At the PBE+U level, Rb2Cr2Ni2O7 (P-31m) shows a volume of 13 Å³/atom.
At the PET-OMAD-S (machine-learned potential) level, LiMg (P4/mmm) (remark: doubtful) shows a volume of 20 Å³/atom.